DFT (r2SCAN) predicts that Ir2O9Sr4 (space group P-3m1, trigonal) has a heat of formation of -2.09 eV atom⁻¹. DFT (PBEsol) gives Ni_{Cu} in Au4CuSn3 (space group P-6m2, hexagonal) (site fraction 1/4) an electronic DOS in a window of about ±0.4 eV centered on the Fermi energy of 0.459 states/eV per atom. hybrid DFT (HSE06) predicts that Pb_{Ga} (site 1 of 3) in Ga4Pd3PtSr2 (space group P-4m2, tetragonal) (site fraction 1/16) has an electronic DOS in a window of about ±0.4 eV centered on the Fermi energy of 0.405 states/eV per atom. MACE-MPA-0 (machine-learned potential) gives a neutral Si-on-Ge antisite in GeSiO4 (space group P-421m) (24-atom cell, from the pure elements) a ΔEf of -2.83 eV. hybrid DFT (HSE06) predicts that Ga substituting for Zn in BeZnTe2 (space group I-42d) (1 in 8) has a theoretical maximum bandgap in the neighbourhood of the Fermi energy of 1.235 eV and a theoretical electronic gap between occupied and empty levels of 0.000 eV. DFT (LDA) gives Ag2Al (space group C2/c, monoclinic) an electronic DOS in a window of about ±0.2 eV centered on the Fermi energy of 0.305 states/eV per atom. DFT (PBEsol) predicts that V_{Zn}^{0} (site 1 of 6) in OZn (space group P3m1, trigonal) (supercell of 36 atoms, under oxygen-rich conditions) has a ΔEf of 2.53 eV. mTASK gives V_{Se}^{0} (site 4 of 4) in ordered ZrS0.4Se1.6 (space group C2/m, monoclinic) (calculated in a cell of 30 atoms) (remark: doubtful: the moment doesn't fit the electron count, so bands are partly filled on this k-mesh) a total magnetization of the cell of 1.705 μ_B and a maximum spin magnetic moment on a single atom of 0.424 μ_B. hybrid DFT (HSE06) predicts that Ta_{Hf} in Hf2Mg2Pt3 (space group R-3m, rhombohedral) (site fraction 1/8) has a substitution energy of 1.56 eV. r2SCAN+rVV10 predicts that the (11-20) face of H6NiSr (space group R-3m, rhombohedral) (7.0 Å thick) has a VBM depth below vacuum of 5.69 eV. hybrid DFT (HSE06) gives GaMg4Sn3Sr4 (space group Pm, monoclinic) (remark: doubtful: it includes the strain energy of another functional's geometry) a heat of formation of -0.55 eV atom⁻¹. DFT (PBEsol) predicts that the (10-11) face of Ag6Au7 (space group R-3m, rhombohedral) (9.3 Å thick) (remark: doubtful: the k-mesh, or the interpolation on it, may be too coarse) has an electronic DOS in a window of about ±0.2 eV centered on the Fermi energy of 0.258 states/eV per atom. r2SCAN+SOC predicts that Hf6Nb12Al11Hg (space group Amm2) has an electronic DOS in a window of about ±0.4 eV centered on the Fermi energy of 0.671 states/eV per atom. PET-OMAD-S (machine-learned potential) predicts that NbPdZr2 (space group P4/mmm, tetragonal) has a heat of formation of -0.36 eV atom⁻¹. hybrid DFT (HSE06) gives the (010) face of Ag2GeS4Si (space group Pmn21, orthorhombic) (12.8 Å thick) a theoretical minimum direct energy gap of 3.034 eV. hybrid DFT (HSE06) gives AlGaIn2S4 (space group C2, monoclinic) a V/N of 25.7 Å3/atom. PET-MAD-S 1.6 (machine-learned potential) gives Ag_{Au}^{0} (next to 4 Ag and 8 Au) in AgAu2 (space group I41/amd, tetragonal) (supercell of 24 atoms, under gold-rich conditions) a ΔEf of 0.04 eV. mBEEF predicts that Ru_{Sn} in α-PbO2-type O2Sn (space group Pbcn, orthorhombic) (site fraction 1/8) (remark: doubtful: differences from other cells or methods may come from unequal k-meshes, smearings or other settings) has a maximum spin magnetic moment on a single atom of 1.538 μ_B. HISS gives a (111) thin film of Pt (approx. thickness 9 Å, Co instead of the outermost Pt) (remark: doubtful: the cells may be in different spin or electronic states, so their differences needn't come from the stated change) an electronic DOS in a window of about ±0.2 eV centered on the Fermi energy of 0.394 states/eV per atom, a spin polarisation in the vicinity of the Fermi level of -31.63 % and a maximum spin magnetic moment on a single atom of 2.374 μ_B. HISS predicts that As_{Se} (site 4 of 6) in Cd5HgSe6 (space group Cm, monoclinic) (site fraction 1/18) (remark: doubtful) has a theoretical maximum bandgap in the neighbourhood of the Fermi energy of 0.718 eV. r2SCAN+D3(BJ)-ATM predicts that the (110) face of AlMo (space group Fd-3m, cubic) (6.5 Å thick) has a work function φ of 4.53 eV. DFT (r2SCAN) gives Li_{Zn} (site 4 of 4) in MgO3Zn2 (space group P3m1, trigonal) (site fraction 1/16) a lattice constant a of 3.244 Å, a unit-cell parameter c of 15.44 Å, an average bond length at the dopant site (4 nearest neighbors) of 1.987 Å and a volumetric strain based on volume per atom of -0.727 %. DFT (PBEsol) predicts that Si_{Ga} in Cu9Ga2Sc (space group R-3m, rhombohedral) (site fraction 1/8) has an electronic DOS in a window of about ±0.4 eV centered on the Fermi energy of 0.474 states/eV per atom. r2SCAN+D3(BJ) gives TaMo4S10 (space group Cm) a lattice constant a of 12.22 Å, a unit-cell parameter b of 3.213 Å, a unit-cell parameter c of 14.31 Å, a calculated density of 5.445 g/cm³, an average nearest-neighbour interatomic distance of 2.403 Å and a lattice angle β of the conventional cell of 106.2 deg.